Calculated properties

According to HSE06, Ga on Si's site next to a vacancy of Si in diamond cubic Si (Fd-3m) (in its lowest form at each charge) has a change in formation energy at a hydrostatic volume change of -1.5% (charge 0) of -91 meV, a change in formation energy at a hydrostatic volume change of +1.5% (charge 0) of 60 meV, a change in formation energy at -2% biaxial strain in the (001) plane in the most favourable orientation (charge 0) of -410 meV, a change in formation energy at +2% biaxial strain in the (001) plane in the most favourable orientation (charge 0) of -25 meV, a change in formation energy at -1% strain under uniaxial stress along [110] in the most favourable orientation (charge 0) of -139 meV and a change in formation energy at +1% strain under uniaxial stress along [110] in the most favourable orientation (charge 0) of -23 meV.
According to RPBE//rev-vdW-DF2, Cl* on Si-terminated CoSi2(111) with H preadsorbed at a coverage of 10.8 nm⁻² (in-plane cell area 1.12 nm²) (remark: the same calculation in rev-vdW-DF2 missed its lab check on clean surfaces) has an adsorption energy (negative if bound) of -3.15 eV and a change in adsorption energy from the clean surface (positive if weaker) of -0.40 eV.
According to DD-PBE0 on HSE06 geometries, the Vac(O)-Mg(Zr) associate in monoclinic zirconium(IV) oxide (P21/c) (charge +1, spin 1/2, on the O site with 3 Zr at a mean 2.09 Å, about C1 symmetry, nucleus: O with 2 Zr at 2.01 to 2.12 Å and 1 Mg at 2.12 Å, 2.57 Å from the atom with the most spin) (remark: this charge is never the stable one) has an isotropic ¹⁷O hyperfine coupling a of -17.8 MHz, an axial ¹⁷O hyperfine coupling b (A∥ = a + 2b) of -13.7 MHz, a quadrupole coupling eQVzz/h of ¹⁷O of 1.70 MHz and a net spin on the atom (in its Voronoi cell) of 0.080 electrons.
According to r2SCAN+rVV10, the band of the rock of NH2 bonded to Si (mixed with the Si-N stretch of NH2 bonded to Si; the higher in wavenumber of 2 such; 4 modes per cell) at the reacting site after the step N-MoF5* + NH3 → N-MoF4(NH2)* + HF (earlier: MoF6 binds at N-H and loses F as HF; one surface proton had also moved) on β-Si3N4(0001) surface terminated with 6.0 NH2 and 6.0 NH per nm² (in-plane cell area of 1.5 nm²) (remark: such values missed their lab check in r2SCAN+rVV10; the product may have lower forms; less sure, as it couples to atoms that were held) has a harmonic wavenumber (intensity-weighted mean) of 892 cm-1 and a harmonic wavenumber with D in place of H of 720 cm-1.
According to r2SCAN, a single interstitial Rh atom in a-Al3O3N (mean over the most stable site of each cell) (remark: not checked against measurements; a learned potential made the glass) has a transition level above valence band (+3/+2) of 0.18 eV, a transition level above valence band (+2/+1) of 0.91 eV, a transition level above valence band (+1/0) of 2.17 eV and a transition level above valence band (0/-1) of 2.46 eV.
According to HSE06 on r2SCAN geometries, an O atom (bonded to 3 In and 1 Ga; 3.17 Å from the defect) at interstitial H (charge -1; as H on metal; nearest metals In at 1.8 Å, In at 2.1 Å, Ga at 2.7 Å, In at 3.2 Å and Ga at 3.4 Å) in amorphous indium gallium oxide with an atomic In:Ga ratio of 1:1 (remark: such values missed their lab check; a learned potential made the glass; usually not the lowest form at this charge; includes a lasting rearrangement of the glass) has a quadrupole coupling C_Q of ¹⁷O of 2.54 MHz.
At the LAK ΔSCF on r2SCAN geometries level, an In atom (with a share of the trapped electrons; neighbours O at 2.14, 2.22, 2.23 and 2.26 Å; nearest metal Zn at 2.63 Å; 4.28 Å from the defect) at interstitial H (charge -1; as a hydroxyl; nearest metals Zn at 2.3 Å, Zn at 2.7 Å, Zn at 2.7 Å, Ga at 2.8 Å and In at 2.8 Å) in amorphous mixed oxide of indium, gallium and zinc in the atomic proportions 1:1:4 (remark: not checked against measurements; a learned potential made the glass; metals trap two of the electrons, and in HSE06 such forms are almost never as stable as charge +1; includes a lasting rearrangement of the glass; without the cell's charged background, about 0.2 eV higher per unit of positive charge) shows a core-level In 3d binding-energy shift (relative to its element's mean in the defect-free film) of -0.33 eV.
At the RPBE on r2SCAN geometries level, vacancy-mediated migration of cadmium in Ti2AlN (P63/mmc) (substituting for Al, as a complex with a vacant Al site) (remark: not checked against measurements; activation energies built on it missed their lab check) shows a migration barrier (within the (001) plane) of 0.69 eV and a top of the highest hop in which the guest moves (above the lowest guest-vacancy pair) of 0.60 eV.
At the HSE06 level, the point defect Tc(Al) in 2H-aluminium nitride (charge +2, spin 1, about C3v symmetry, nucleus: Al with 4 N at 1.86 to 1.97 Å, 3.07 Å from the atom with the most spin, mean of 3 alike) (remark: the isotropic part lacks core polarization) shows a principal ²⁷Al hyperfine value (smallest in size) of 10.1 MHz, a principal ²⁷Al hyperfine value (middle in size) of 10.5 MHz and a principal ²⁷Al hyperfine value (largest in size) of 14.8 MHz.
At the LAK ΔSCF on r2SCAN geometries level, an O atom (neighbours Ga at 1.87 Å (which has 4 O), Ga at 1.88 Å (4 O), In at 2.09 Å (4 O); 3.1 Å from the defect) at an O vacancy holding one H (charge +1; as H on metal; the missing O was bonded to 2 In and 2 Ga; nearest metals Ga at 1.9 Å, Ga at 2.4 Å, In at 2.4 Å, In at 2.8 Å and In at 3.4 Å) in amorphous In-Ga-Zn oxide (In:Ga:Zn = 2:3:1) (remark: not checked against measurements; a learned potential made the glass; without the cell's charged background, about 0.2 eV higher per unit of positive charge) shows a core-level O 1s binding-energy shift (relative to its element's mean in the defect-free film) of 0.47 eV.
At the LAK on r2SCAN geometries level, a Zn atom (neighbours O at 1.95, 1.96 and 1.97 Å; nearest metal Ga at 2.68 Å; 4.86 Å from the defect) at an O vacancy holding one H (charge 0; as H on metal; the missing O was bonded to 1 Ga and 2 Zn; nearest metals Zn at 1.8 Å, Zn at 2.1 Å, Zn at 2.7 Å, Ga at 2.7 Å and Zn at 2.8 Å) in amorphous gallium zinc oxide with an atomic Ga:Zn ratio of 1:5 (remark: a learned potential made the glass; this form is never the stable one in HSE06) shows a net s spin on the atom (in its PAW sphere) of 0.060 electrons, a net p spin on the atom (in its PAW sphere) of 0.056 electrons and a net d spin on the atom (in its PAW sphere) of 0.002 electrons.
At the HSE06 on r2SCAN geometries level, crystalline InAs (F-43m) containing 6.25 Sn_As impurities per hundred As sites (1.1×10²¹ cm⁻³) (periodically repeated neutral impurity, at the pure host's r2SCAN+rVV10 lattice constants, SOC not included) (remark: not checked against measurements) shows a shift on doping of the lowest level into which the valence band edge splits of -0.617 eV, a spectral weight of the lowest level into which the valence band edge splits of 17 %, a shift on doping of the second-lowest level into which the valence band edge splits of 0.318 eV and a spectral weight of the second-lowest level into which the valence band edge splits of 81 %.
According to PW6B95-D3(BJ)//ωB97X-D3(BJ), the reaction WO2Cl2(g) + Si2Cl6(g) → WO2(SiCl3)Cl(g) + SiCl4(g) (remark: not checked against measurements) has a reaction enthalpy at 298 K of 32.6 kJ/mol.
According to rev-vdW-DF2, a single Cr_ad on clean W2N(001) (β-Mo2N type, tetragonal) (remark: the same calculation in r2SCAN+rVV10 missed its lab check on metal adatoms; the surface is metastable, as it has a lower form; one such structure, met by chance) has an adsorption energy from the free atom, once it has entered or rearranged the surface of -3.932 eV.
At the r2SCAN level, polar orthorhombic (Pca21) Hf0.5Zr0.5O2 with La on 6.25% of the cation sites and Ta on 6.25% of the cation sites ((001) film at +2% biaxial strain, one quasi-random Hf14Zr14La2Ta2O64 cell, single domain, axis 1 the long one and 3 along the polarization as counted from fluorite) (remark: not checked against measurements) shows an elastic constant C11 of 0.0 GPa, an elastic constant C22 of 297 GPa, an elastic constant C33 of 307 GPa, an elastic constant C23 of 70 GPa, an elastic constant C13 of -25 GPa and an elastic constant C12 of -39 GPa.
According to DD-r2SCAN, the F(C)-C(Si) associate in 4H-carborundum (on a hexagonal Si lattice site and a quasi-cubic C lattice site, total spin moment 0 μB in the +1 charge state and 1 μB in the 0 charge state) (remark: may be a broken-symmetry spin state; other motions may carry the capture; the carrier changes its orbital on the way; one vibration describes it poorly; such barriers missed their lab check, and real ones can be far lower) has a Marcus capture barrier (electron capture at charge +1) of 0.11 eV.
According to HSE06, near-interfacial O_i defect in an a-HfO2/a-SiO2 stack (distance to interface 1 = 5.3 Å, in a-HfO2, CN(O) = 2 at q = +2, CN(Hf) = 3 at q = -2) (remark: one site in one model; a metastable level; the glass itself may hold the carrier; the defect moves or rebonds away from this site; not converged with the cell's size; this method missed its lab check) has a transition level above valence band of amorphous HfO2 (+1/0) of 0.94 eV, a transition level below conduction band of amorphous HfO2 (+1/0) of 4.62 eV, a transition level above valence band of amorphous SiO2 (+1/0) of 1.68 eV and a transition level below conduction band of amorphous SiO2 (+1/0) of 5.79 eV.
At the HSE06 level, the point defect Sr(Mo) in 2H-moly disulfide (P63/mmc) (remark: a lower state may be missing; the carriers may be the host's own) shows a transition level below conduction band (-1/-2) of 0.45 eV.
According to LAK on r2SCAN geometries, an O atom (bonded to 3 Ga; 3.68 Å from the defect) at interstitial H (charge +1; as a hydroxyl; nearest metals Ga at 2.4 Å, Zn at 2.5 Å, Ga at 3.0 Å, Ga at 3.1 Å and Ga at 3.2 Å) in amorphous gallium zinc oxide with an atomic Ga:Zn ratio of 5:1 (remark: such values missed their lab check; a learned potential made the glass) has a quadrupole coupling C_Q of ¹⁷O of 3.52 MHz.
According to PBEsol, the band of the Si-O stretch of O bonded to two Hf and Si (mixed with the skeletal bend at Si bonded to three C and O; one mode per cell) at the reacting site after the step SiMe3Cl → SiMe3* + Cl* on bare monoclinic HfO2(-111) (1.3 nm² cell) (remark: not checked against measurements; the product may have lower forms; rough, from few k-points) has an infrared intensity (per cell, summed over both in-plane directions) of 48 km/mol.
At the PBEsol level, a periodically ordered alloy containing 1 Sc_W per 16 W lattice sites in wolfram (Im-3m) (neutral W15Sc supercell, space group Pm-3m, uniaxial tension along [100], transverse stresses relaxed) shows a true tensile stress (at 1% tensile strain) of 3.88 GPa, a true tensile stress (at 2.5% tensile strain) of 9.27 GPa, a true tensile stress (at 5% tensile strain) of 16.9 GPa, a true tensile stress (at 7.5% tensile strain) of 22.5 GPa, a true tensile stress (at 10% tensile strain) of 26.1 GPa and a true tensile stress (at 12.5% tensile strain) of 28.6 GPa.
According to r2SCAN ΔSCF, a Ga atom (neighbours O at 1.90, 1.91, 1.94, 1.94 and 1.94 Å; nearest metal Ga at 2.88 Å; 2.41 Å from the defect) at interstitial H (charge +1; as a hydroxyl; nearest metals Zn at 2.3 Å, Ga at 2.4 Å, Ga at 2.9 Å, Zn at 3.0 Å and Ga at 3.1 Å) in amorphous gallium zinc oxide with an atomic Ga:Zn ratio of 2:1 (remark: not checked against measurements; a learned potential made the glass; includes a lasting rearrangement of the glass; without the cell's charged background, about 0.2 eV higher per unit of positive charge) has a core-level Ga 2p binding-energy shift (relative to its element's mean in the defect-free film) of 0.09 eV.
At the HSE06 level, Ge on Si's site near the interface of SiO2 on Si0.75Ge0.25(001) strained to Si (3.3 Å into the amorphous SiO2 from interface 2, at a site bonded to 4 O, Fermi level at the VBM of Si0.75Ge0.25, against Ge and Si) (remark: one site in one model; not checked against measurements) shows a formation energy (charge 0) of 3.64 eV.
At the r2SCAN-D4//ωB97X-D3(BJ) level, the homogeneous gas reaction in which MoO2F2 and SiH2I2 swap ligands to yield MoO2FI and SiH2FI (remark: not checked against measurements) shows an activation enthalpy at 298 K (from separated reactants, singlet path) of 39.5 kJ/mol.
According to r2SCAN, an O atom (bonded to 4 In; to 3 In without the defect; 3.81 Å from the defect) at an O vacancy (charge 0; the missing O was bonded to 4 In; nearest metals In at 1.7 Å, In at 1.9 Å, In at 2.3 Å, In at 2.4 Å and Ga at 3.5 Å) in amorphous indium gallium oxide with an atomic In:Ga ratio of 2:1 (remark: such values missed their lab check; a learned potential made the glass; it may ionize in a larger cell) has a quadrupole coupling C_Q of ¹⁷O of 3.61 MHz and a field-gradient asymmetry η of 0.51.
According to rev-vdW-DF2 on r2SCAN+rVV10 geometries, one Xe atom in SiBCN (amorphous, 8 at% H, model formula Si28B24N54C8H10) (at one cell's bottleneck, in a ring of 8 Si, 3 B and 11 N atoms, centred 1.71 Å from the nearest atom of the undisturbed glass, closest contact Xe to H 2.51 Å) (remark: not checked against measurements; the glass is a bond-switching model; counted from a lower form of the glass) has a barrier to diffusion (highest point of the easiest path through the glass, relative to the lowest site) of 3.49 eV.
At the r2SCAN level, the point defect Li(i) in ordered Ga0.875Al0.125As (F-43m) (ordered phase of the alloy) shows a Bader charge of the Li atom (defect charge +1) of 0.87 e.
According to rev-vdW-DF2, the reaction Ni(iPr-dad)2* → Ni(CH3CH(CH3)NCHCHNC(CH3)CH3)(iPr-dad)* + H* on Al/Ni-terminated NiAl(110) precovered with 0.6 iPr-dad per nm² (1.64 nm² cell, iPr-dad: 1,4-diisopropyl-1,4-diazabutadiene) (remark: this method missed its lab check on clean surfaces' barriers) has an activation barrier from the adsorbed reactant of 0.79 eV and an energy of the transition state less that on the clean surface, both relative to the gas of 0.14 eV.
According to HSE06, a Zn atom (bonded to 4 O at 1.90 to 2.05 Å; 3.6 Å from the defect's centre; 1.2 Å into the amorphous HfO2 from the interface) at an O vacancy (charge 0; 2.4 Å into the amorphous InGaZnO4 from the interface) in a stack of all-amorphous HfO2-on-InGaZnO4 stack (remark: one small model of the interface; includes a wider rearrangement of the stack; atoms move off their sites) has an intrinsic-atomic-orbital (IAO) charge of Zn (ground state) of 1.52 e.
At the HSE06 level, the point defect O(i) in rutile tin(IV) oxide (μ_tot(q = +1) = 1 μB, μ_tot(q = 0) = 0 μB) (remark: the carrier changes its orbital on the way; from an extrapolated curve; such barriers missed their lab check, and real ones can be far lower) shows a classical capture barrier from the configuration-coordinate curves (hole capture at charge 0) of 0.06 eV.
At the r2SCAN level, an In atom (bonded to 5 O; 3.82 Å from the defect) at interstitial H (charge +1; as a hydroxyl; nearest metals Zn at 2.5 Å, In at 2.6 Å, In at 2.7 Å, In at 2.9 Å and In at 3.1 Å) in amorphous indium zinc oxide with an atomic In:Zn ratio of 5:1 (remark: not checked against measurements; a learned potential made the glass; without the cell's charged background, about 0.2 eV higher per unit of positive charge; with the core hole its sign may differ) shows an initial-state In 1s binding-energy shift (relative to its element's mean in the defect-free film) of 0.01 eV and an initial-state In 1s binding-energy shift (relative to the same atom without the defect) of 0.06 eV.
At the r2SCAN level, an O atom (bonded to 1 In and 3 Zn; 3.04 Å from the defect) at interstitial H (charge -1; as H on metal; nearest metals Zn at 1.6 Å, Zn at 1.7 Å, Zn at 2.7 Å, In at 2.9 Å and Zn at 3.2 Å) in amorphous indium zinc oxide with an atomic In:Zn ratio of 1:3 (remark: such values missed their lab check; a learned potential made the glass; usually not the lowest form at this charge; includes a lasting rearrangement of the glass) shows a quadrupole coupling C_Q of ¹⁷O of -2.76 MHz and a field-gradient asymmetry η of 0.55.